Simulation summary

amorphous In-Zn oxide (In:Zn = 1:3), O atom (bonded to 2 In and 2 Zn; 3.33 Å from the defect) at interstitial H (charge +1; as a hydroxyl; nearest metals Zn at 2.4 Å, Zn at 2.4 Å, Zn at 2.6 Å, Zn at 2.6 Å and In at 2.6 Å) by r2SCAN (remark: not checked against measurements; a learned potential made the glass; without the cell's charged background, about 0.2 eV higher per unit of positive charge; with the core hole its sign may differ) -> initial-state ΔBE(O 1s) vs. the O mean in the defect-free film 0.06 eV, initial-state chemical shift of the O 1s XPS binding energy from the same atom's defect-free value 0.10 eV
amorphous ternary oxide containing gallium and zinc in a mole ratio of 2 to 1, O atom (bonded to 2 Ga and 1 Zn; 2.83 Å from the defect) at interstitial H (charge -1; as H on metal; nearest metals Ga at 1.6 Å, Ga at 2.5 Å, Ga at 2.9 Å, Ga at 3.0 Å and Ga at 3.2 Å) by r2SCAN (remark: not checked against measurements; a learned potential made the glass; usually not the lowest form at this charge; without the cell's charged background, about 0.2 eV higher per unit of positive charge; with the core hole its sign may differ) -> initial-state ΔBE(O 1s) vs. the O mean in the defect-free film -0.32 eV, initial-state chemical shift of the O 1s XPS binding energy from the same atom's defect-free value -0.02 eV
a-In–Ga–Zn–O with cation ratio In:Ga:Zn = 1:4:1, O atom (bonded to 2 Ga and 1 Zn; 3.75 Å from the defect) at an O vacancy holding two H (charge 0; as two H on metals; the missing O was bonded to 1 In, 1 Ga and 2 Zn; nearest metals Zn at 1.9 Å, Zn at 2.0 Å, In at 2.2 Å, Ga at 2.3 Å and Ga at 3.6 Å) by r2SCAN (remark: not checked against measurements; a learned potential made the glass; includes a lasting rearrangement of the glass; with the core hole its sign may differ) -> initial-state ΔBE(O 1s) vs. the O mean in the defect-free film -0.08 eV, initial-state chemical shift of the O 1s XPS binding energy from the same atom's defect-free value -0.10 eV
a-In–Ga–Zn–O with cation ratio In:Ga:Zn = 4:1:1, O atom (bonded to 4 In; 2.66 Å from the defect) at an O vacancy holding two H (charge 0; as two H on metals; the missing O was bonded to 3 In; nearest metals In at 2.1 Å, In at 2.2 Å, In at 2.2 Å, In at 3.0 Å and In at 3.4 Å) by r2SCAN (remark: not checked against measurements; a learned potential made the glass; with the core hole its sign may differ) -> initial-state ΔBE(O 1s) vs. the O mean in the defect-free film -0.05 eV, initial-state chemical shift of the O 1s XPS binding energy from the same atom's defect-free value -0.20 eV
amorphous ternary oxide containing gallium and zinc in a mole ratio of 1 to 5, O atom (bonded to 4 Zn; 2.50 Å from the defect) at an O vacancy (charge +2; the missing O was bonded to 4 Zn; nearest metals Zn at 1.6 Å, Zn at 1.9 Å, Zn at 2.2 Å, Zn at 2.5 Å and Zn at 3.1 Å) by r2SCAN (remark: not checked against measurements; a learned potential made the glass; includes a lasting rearrangement of the glass; without the cell's charged background, about 0.2 eV higher per unit of positive charge; with the core hole its sign may differ) -> initial-state ΔBE(O 1s) vs. the O mean in the defect-free film 0.28 eV, initial-state chemical shift of the O 1s XPS binding energy from the same atom's defect-free value 0.28 eV
amorphous ternary oxide containing indium and gallium in a mole ratio of 2 to 1, O atom (bonded to 3 In and 1 Ga; 3.20 Å from the defect) at interstitial H (charge -1; as H on metal; nearest metals In at 2.0 Å, In at 2.0 Å, Ga at 3.0 Å, Ga at 3.2 Å and In at 3.5 Å) by r2SCAN (remark: not checked against measurements; a learned potential made the glass; usually not the lowest form at this charge; includes a lasting rearrangement of the glass; without the cell's charged background, about 0.2 eV higher per unit of positive charge; with the core hole its sign may differ) -> initial-state ΔBE(O 1s) vs. the O mean in the defect-free film -0.01 eV, initial-state chemical shift of the O 1s XPS binding energy from the same atom's defect-free value 0.00 eV
amorphous Ga-Zn oxide (Ga:Zn = 5:1), O atom (neighbours Ga at 1.82 Å (which has 4 O), Ga at 1.95 Å (4 O), Zn at 1.99 Å (4 O)), defect-free, quenched sample 6 by r2SCAN (remark: not checked against measurements; a learned potential made the glass) -> initial-state ΔBE(O 1s) vs. the O mean in the defect-free film -0.06 eV
a-In–Ga–Zn–O with cation ratio In:Ga:Zn = 2:3:1, O atom (bonded to 1 In, 1 Ga and 1 Zn; 3.57 Å from the defect) at an O vacancy holding one H (charge +1; as H on metal; the missing O was bonded to 1 In, 2 Ga and 1 Zn; nearest metals Ga at 1.8 Å, Zn at 2.2 Å, In at 2.4 Å, Ga at 3.1 Å and Zn at 3.5 Å) by r2SCAN (remark: not checked against measurements; a learned potential made the glass; includes a lasting rearrangement of the glass; without the cell's charged background, about 0.2 eV higher per unit of positive charge; with the core hole its sign may differ) -> initial-state ΔBE(O 1s) vs. the O mean in the defect-free film -0.54 eV, initial-state chemical shift of the O 1s XPS binding energy from the same atom's defect-free value -0.29 eV
amorphous ternary oxide containing indium and gallium in a mole ratio of 1 to 5, O atom (bonded to 1 In and 2 Ga; 3.82 Å from the defect) at interstitial H (charge -1; as H on metal; nearest metals Ga at 1.6 Å, In at 2.0 Å, In at 3.3 Å, Ga at 3.4 Å and Ga at 3.5 Å) by r2SCAN (remark: not checked against measurements; a learned potential made the glass; usually not the lowest form at this charge; without the cell's charged background, about 0.2 eV higher per unit of positive charge; with the core hole its sign may differ) -> initial-state ΔBE(O 1s) vs. the O mean in the defect-free film -0.81 eV, initial-state chemical shift of the O 1s XPS binding energy from the same atom's defect-free value 0.05 eV
amorphous In-Ga oxide (In:Ga = 3:1), O atom (bonded to 3 In; 2.82 Å from the defect) at an O vacancy (charge 0; the missing O was bonded to 4 In; nearest metals In at 1.8 Å, In at 2.0 Å, In at 2.4 Å, In at 2.6 Å and In at 3.3 Å) by r2SCAN (remark: not checked against measurements; a learned potential made the glass; it may ionize in a larger cell; with the core hole its sign may differ) -> initial-state ΔBE(O 1s) vs. the O mean in the defect-free film 0.52 eV, initial-state chemical shift of the O 1s XPS binding energy from the same atom's defect-free value 0.31 eV
amorphous In-Ga-Zn oxide (In:Ga:Zn = 1:3:6), O atom (bonded to 1 In and 2 Zn; 2.84 Å from the defect) at an O vacancy holding one H (charge -1; as H on metal; the missing O was bonded to 4 Zn; nearest metals Zn at 1.6 Å, Zn at 1.8 Å, Zn at 1.8 Å, Zn at 2.3 Å and Zn at 3.1 Å) by r2SCAN (remark: not checked against measurements; a learned potential made the glass; metals trap two of the electrons, and in HSE06 such forms are almost never as stable as charge +1; without the cell's charged background, about 0.2 eV higher per unit of positive charge; with the core hole its sign may differ) -> initial-state ΔBE(O 1s) vs. the O mean in the defect-free film -0.64 eV, initial-state chemical shift of the O 1s XPS binding energy from the same atom's defect-free value -0.27 eV
a-In–Ga–Zn–O with cation ratio In:Ga:Zn = 2:1:3, O atom (bonded to 4 In; 3.83 Å from the defect) at an O vacancy holding two H (charge +2; as one H on metal and a hydroxyl; the missing O was bonded to 3 In and 1 Zn; nearest metals In at 2.0 Å, Zn at 2.3 Å, In at 2.4 Å, In at 2.8 Å and Zn at 2.8 Å) by r2SCAN (remark: not checked against measurements; a learned potential made the glass; without the cell's charged background, about 0.2 eV higher per unit of positive charge; with the core hole its sign may differ) -> initial-state ΔBE(O 1s) vs. the O mean in the defect-free film 0.02 eV, initial-state chemical shift of the O 1s XPS binding energy from the same atom's defect-free value -0.04 eV
amorphous Ga2O3, O atom (of a hydroxyl; neighbours Ga at 1.86 Å (which has 4 O), Ga at 1.91 Å (5 O); H at 0.991 Å; 0.99 Å from the defect) at interstitial H (charge -1; as a hydroxyl; nearest metals Ga at 2.5 Å, Ga at 2.5 Å, Ga at 2.7 Å, Ga at 3.2 Å and Ga at 3.2 Å) by r2SCAN (remark: not checked against measurements; a learned potential made the glass; metals trap two of the electrons; without the cell's charged background, about 0.2 eV higher per unit of positive charge; with the core hole its sign may differ) -> initial-state ΔBE(O 1s) vs. the O mean in the defect-free film 0.04 eV, initial-state chemical shift of the O 1s XPS binding energy from the same atom's defect-free value -0.42 eV
a-In–Ga–Zn–O with cation ratio In:Ga:Zn = 3:2:1, O atom (neighbours Ga at 1.91 Å (which has 3 O), Ga at 2.06 Å (6 O), In at 2.16 Å (4 O), In at 2.29 Å (6 O); 3.27 Å from the defect) at an O vacancy holding one H (charge -1; as H on metal; the missing O was bonded to 1 In, 2 Ga and 1 Zn; nearest metals Ga at 1.8 Å, In at 1.9 Å, Ga at 2.3 Å, Zn at 2.3 Å and Ga at 3.5 Å) by r2SCAN (remark: not checked against measurements; a learned potential made the glass; metals trap two of the electrons, and in HSE06 such forms are almost never as stable as charge +1; without the cell's charged background, about 0.2 eV higher per unit of positive charge; with the core hole its sign may differ) -> initial-state ΔBE(O 1s) vs. the O mean in the defect-free film 0.25 eV, initial-state chemical shift of the O 1s XPS binding energy from the same atom's defect-free value -0.29 eV
amorphous In-Zn oxide (In:Zn = 5:1), O atom (bonded to 3 In; to 4 In without the defect; 3.12 Å from the defect) at interstitial H (charge +1; as a hydroxyl; nearest metals In at 2.6 Å, In at 2.8 Å, In at 2.9 Å, In at 2.9 Å and In at 3.1 Å) by r2SCAN (remark: not checked against measurements; a learned potential made the glass; without the cell's charged background, about 0.2 eV higher per unit of positive charge; with the core hole its sign may differ) -> initial-state ΔBE(O 1s) vs. the O mean in the defect-free film -0.25 eV, initial-state chemical shift of the O 1s XPS binding energy from the same atom's defect-free value -0.41 eV
a-In–Ga–Zn–O with cation ratio In:Ga:Zn = 2:1:2, O atom (bonded to 1 In, 1 Ga and 2 Zn; 2.79 Å from the defect) at interstitial H (charge -1; as H on metal; nearest metals In at 1.8 Å, In at 2.0 Å, Zn at 2.4 Å, Zn at 2.7 Å and In at 3.2 Å) by r2SCAN (remark: not checked against measurements; a learned potential made the glass; usually not the lowest form at this charge; without the cell's charged background, about 0.2 eV higher per unit of positive charge; with the core hole its sign may differ) -> initial-state ΔBE(O 1s) vs. the O mean in the defect-free film 0.34 eV, initial-state chemical shift of the O 1s XPS binding energy from the same atom's defect-free value -0.14 eV